DFT results

## splitting of Sn(OH)3-OSn(OH)3 (SnO2 model cluster) at the Sn–O bond by H2O2 (its O–O bond remaining unbroken) under aqueous conditions, 3 further explicit waters, etchant at 1 mol/L, a path on which the metal first binds the new group
r²SCAN-D4/SMD//B3LYP-D4 results
remark: this method missed its lab check; the change with temperature is unreliable; the metal has fewer neighbors than in many solids, so may react far more easily than its film; the metal may hold too few waters; ωB97M-V's barriers on metals are below measured ones; forms with a further bridge, which can be much lower, were left out
log10 of the Eyring rate per bond in s⁻¹ (80 °C, 1 mol/L of etchant): 5.6

## Si–O hydrolysis of Si(OH)3-OPO(OH)2 (PSG cluster model) in pure water, 3 further explicit waters, in pure water, associative path
DLPNO-CCSD(T)/CBS//B3LYP-D4 plus ωB97M-V/SMD solvation results
remark: this method missed its lab check; the change with temperature is unreliable
log10 of the Eyring rate per bond in s⁻¹ (80 °C, in pure water): 5.5
log10 of the Eyring rate per bond in s⁻¹ (160 °C, in pure water): 5.6

## aqueous cleavage of the Si-O bond of SiF3-OAs(OH)2 (a cluster model of arsenic-doped oxide) by acid hydrolysis with H3O⁺, 3 further explicit waters, etchant at 1 mol/L, associative path
ωB97M-V/C-PCM//B3LYP-D4 results
remark: this method missed its lab check; the change with temperature is unreliable; probably too high, as the hydronium must stay beside the bond
log10 of the Eyring rate per bond in s⁻¹ (80 °C, 1 mol/L of etchant): 0.2
log10 of the Eyring rate per bond in s⁻¹ (160 °C, 1 mol/L of etchant): 0.3

## aqueous-phase reaction of two molecules of HF with the low-k SiCOH model cluster Si(OH)3–CH3 that breaks the Si–C bond, 3 further explicit waters, etchant at 1 mol/L, its parts already together, associative path
ωB97M-V/C-PCM//B3LYP-D4 results
remark: this method missed its lab check; the change with temperature is unreliable
log10 of the Eyring rate per bond in s⁻¹ (80 °C, 1 mol/L of preassociated etchant): -14.6

## aqueous cleavage of the Ge-Ge bond of GeH2(GeH3)-GeH3 (a cluster model of germanium) by HF with HCl, 3 further explicit waters, etchant at 1 mol/L, its parts already together, direct path with no adduct
LC-ωPBE-D3(BJ)/SMD//B3LYP-D4 results
remark: this method missed its lab check; the change with temperature is unreliable; ωB97M-V's barriers for Ge and SiGe are far above those from measured etch rates
log10 of the Eyring rate per bond in s⁻¹ (80 °C, 1 mol/L of preassociated etchant): -13.9

## the aqueous cleavage of the Hf-O bond of HfF3-OSi(OH)3 (a cluster model of a silicate of Hf) by H3PO4, 3 further explicit waters, etchant at 1 mol/L, a path on which the metal first binds the new group
ωB97M-V/C-PCM//B3LYP-D4 results
remark: this method missed its lab check; the change with temperature is unreliable; rough, as its top isn't a saddle; the metal has fewer neighbors than in many solids, so may react far more easily than its film; the metal may hold too few waters; ωB97M-V's barriers on metals are below measured ones; forms with a further bridge, which can be much lower, were left out
log10 of the Eyring rate per bond in s⁻¹ (80 °C, 1 mol/L of etchant): -1.4
log10 of the Eyring rate per bond in s⁻¹ (160 °C, 1 mol/L of etchant): 1.2

## hydrolytic Si–O scission in aqueous acid (H3O⁺) of the SiF3-OGe(OH)3 cluster representing the oxide of SiGe, 3 further explicit waters, etchant at 1 mol/L, associative path
PBE0-D3(BJ)/SMD//B3LYP-D4 results
remark: this method missed its lab check; the change with temperature is unreliable; probably too high, as the hydronium must stay beside the bond
log10 of the Eyring rate per bond in s⁻¹ (80 °C, 1 mol/L of etchant): 2.0
log10 of the Eyring rate per bond in s⁻¹ (160 °C, 1 mol/L of etchant): 1.9

## aqueous cleavage of the Ge-O bond of Ge(OH)3-OSiH3 (a cluster model of SiGe's oxide) by NH2OH (by its O), 3 further explicit waters, etchant at 1 mol/L, associative path
LC-ωPBE-D3(BJ)/SMD//B3LYP-D4 results
remark: this method missed its lab check; the change with temperature is unreliable
log10 of the Eyring rate per bond in s⁻¹ (80 °C, 1 mol/L of etchant): 1.8

## aqueous-phase scission of the vanadium–oxygen bond in VO(OH)2-OVO(OH)2 (a molecular model for V2O5) by the F⁻ ion, 3 further explicit waters, etchant at 1 mol/L, a path on which the metal first binds the new group
ωB97M-V/C-PCM//B3LYP-D4 results
remark: this method missed its lab check; the change with temperature is unreliable; the metal has fewer neighbors than in many solids, so may react far more easily than its film; the metal may hold too few waters; ωB97M-V's barriers on metals are below measured ones; forms with a further bridge, which can be much lower, were left out
log10 of the Eyring rate per bond in s⁻¹ (80 °C, 1 mol/L of etchant): 6.9

## B–F bond cleavage in [B(OH)F2-F]⁻ by OH⁻ in aqueous solution, 3 further explicit waters, etchant at 1 mol/L, dissociative path
PBE0-D3(BJ)/SMD//B3LYP-D4 results
remark: this method missed its lab check; the change with temperature is unreliable; continuum solvation is poor at so high a charge
log10 of the Eyring rate per bond in s⁻¹ (80 °C, 1 mol/L of etchant): -1.4

## Si–O bond scission in Si(OH)3-OSi(OH)F2, a molecular model of SiO2, via acidic hydrolysis with H3O⁺ in water, 3 further explicit waters, etchant at 1 mol/L, associative path
LC-ωPBE-D3(BJ)/SMD//B3LYP-D4 results
remark: this method missed its lab check; the change with temperature is unreliable; probably too high, as the hydronium must stay beside the bond
log10 of the Eyring rate per bond in s⁻¹ (80 °C, 1 mol/L of etchant): -1.7
log10 of the Eyring rate per bond in s⁻¹ (160 °C, 1 mol/L of etchant): -0.8

## water-induced Si–O bond scission in aqueous Si(OH)3-OSi(OH)3 (a molecular model of SiO2), 4 further explicit waters, in pure water, associative path
ωB97M-V/C-PCM//B3LYP-D4 results
remark: this method missed its lab check; the change with temperature is unreliable
log10 of the Eyring rate per bond in s⁻¹ (80 °C, in pure water): -2.2
log10 of the Eyring rate per bond in s⁻¹ (160 °C, in pure water): -1.7